Calculated properties

Compound  Case  Functional  Ni–O internuclear separation for the new bond in the first-listed product [Å]  Ni-O Mayer BO (bond formed, product 1)  Charge on Ni in the first product from Hirshfeld population analysis [e]  Length of the new hydrogen–carbon bond in the second reaction product [Å]  Mayer bond order of the new H-C bond in the second product
gas-phase protolysis Ni(EtCp)2 + HCOOH → Ni(EtCp)(HCOO) + EtCpH  EtCpH: 1-ethylcyclopentadiene  ωB97X-D3(BJ)  2.06  0.93  0.32  1.11  0.92